Calculated properties

crystal, space group, system, method, remark, result
HfNiP, No. 187, "substitutional copper on the nickel site, site fraction 1/12", HSE06, -, electronic density of states near the Fermi level (within about 0.4 eV) 0.375 states/eV per atom
Pt2Si (diplatinum silicide), No. 139, "substitutional cobalt on the platinum site, site fraction 1/16", MS0, doubtful: the cell's symmetry or starting geometry may have kept it from a lower structure, electronic density of states near the Fermi level (within about 0.4 eV) 0.414 states/eV per atom
Ga7AlN5As3, Cm, "neutral As vacancy (site 3 of 3), 32-atom cell", HSE06, -, electronic density of states near the Fermi level (within about 0.4 eV) 0.098 states/eV per atom
Nb3Mo4, R3m, "neutral Mo-on-Nb antisite (site 3 of 3), 28-atom cell", BEEF-vdW, -, electronic density of states near the Fermi level (within about 0.4 eV) 0.571 states/eV per atom
Cu5NiV2, No. 115, -, r2SCAN, -, electronic density of states near the Fermi level (within about 0.4 eV) 0.741 states/eV per atom
CaCoLa2O6, No. 148, -, r²SCAN+rVV10, "doubtful: the run may have ended in a false, metastable or unconverged electronic or spin state", electronic density of states near the Fermi level (within about 0.4 eV) 0.330 states/eV per atom; degree of spin polarisation around EF -98.14 %; highest spin moment of any atom 0.797 Bohr magnetons
In2Pd5Sc, No. 139, "neutral interstitial nitrogen atom, 32-site supercell", HSEsol, -, electronic density of states near the Fermi level (within about 0.4 eV) 0.263 states/eV per atom
Al6CoCu2Ni3, No. 38, "substitutional silicon on the aluminum site (next to 6 Al, 2 Cu and 6 Ni), site fraction 1/12", PBEsol, -, electronic density of states near the Fermi level (within about 0.4 eV) 0.375 states/eV per atom
InPt4Sc3, No. 166, -, PBEsol, -, electronic density of states near the Fermi level (within about 0.4 eV) 0.514 states/eV per atom
MnPdTe2, No. 160, "substitutional phosphorus on the tellurium site (next to 3 Mn and 1 Pd), site fraction 1/14", LDA, -, electronic density of states near the Fermi level (within about 0.4 eV) 0.528 states/eV per atom; degree of spin polarisation around EF 19.56 %; M_tot per cell 23.98 Bohr magnetons; highest spin moment of any atom 3.844 Bohr magnetons
C6Ta5W, No. 12, "neutral tantalum vacancy (site 2 of 3), 36-site supercell", r2SCAN, -, electronic density of states near the Fermi level (within about 0.4 eV) 0.241 states/eV per atom
C4HfTa4, No. 87, -, SG4, -, electronic density of states near the Fermi level (within about 0.4 eV) 0.382 states/eV per atom
Zr2CuTe4, I41/amd, -, PBEsol, -, electronic density of states near the Fermi level (within about 0.4 eV) 0.467 states/eV per atom
CaIrNi, No. 12, "neutral nickel on the iridium site, 36-site supercell", mBEEF, -, electronic density of states near the Fermi level (within about 0.4 eV) 0.709 states/eV per atom
Mo3Se8Ta, No. 6, "substitutional arsenic on the selenium site (site 7 of 8), with 6.25% arsenic", r²SCAN+D3(BJ), "doubtful: the average over energy may be far from the value at the Fermi level itself, and can even change the other way", electronic density of states near the Fermi level (within about 0.4 eV) 0.340 states/eV per atom
PtSe8Sn2Ta, No. 6, "neutral selenium vacancy (site 6 of 8), 36-site supercell", v2-sregTM, -, electronic density of states near the Fermi level (within about 0.4 eV) 0.237 states/eV per atom
Pd2PtZn3Zr3, No. 157, "substitutional indium on the palladium site, site fraction 1/6", LAK, -, electronic density of states near the Fermi level (within about 0.4 eV) 0.605 states/eV per atom
Cu3Ni4, No. 139, -, r2SCAN, -, electronic density of states near the Fermi level (within about 0.4 eV) 0.864 states/eV per atom; degree of spin polarisation around EF -62.01 %; highest spin moment of any atom 0.670 Bohr magnetons
H-phase AlCTi2, -, "substitutional sulfur on the carbon site, site fraction 1/8", HSE06, -, electronic density of states near the Fermi level (within about 0.4 eV) 0.320 states/eV per atom
CeNi4B, P6/mmm, "neutral Ni vacancy (6-fold site), 36-atom cell", r²SCAN+rVV10, -, electronic density of states near the Fermi level (within about 0.4 eV) 1.238 states/eV per atom
ZrSb, Cmcm, "neutral Sb vacancy (9-fold site), 36-atom cell", r²SCAN+D3(BJ)-ATM, -, electronic density of states near the Fermi level (within about 0.4 eV) 0.579 states/eV per atom
CrMo2NPt, No. 123, "neutral nitrogen vacancy, 30-site supercell", r²SCAN+rVV10, doubtful, electronic density of states near the Fermi level (within about 0.4 eV) 0.718 states/eV per atom; degree of spin polarisation around EF -9.54 %; M_tot per cell 5.784 Bohr magnetons; highest spin moment of any atom 2.236 Bohr magnetons
CuPdScSn, No. 216, "substitutional aluminum on the tin site, site fraction 1/8", OFR2, -, electronic density of states near the Fermi level (within about 0.4 eV) 0.389 states/eV per atom
C2N5V2Zr5, No. 1, "neutral nitrogen vacancy (site 2 of 5), 28-site supercell", LDA, "doubtful: the cells may differ in a second way, such as a distortion that only some of them made, so their differences needn't come from the stated change", electronic density of states near the Fermi level (within about 0.4 eV) 0.400 states/eV per atom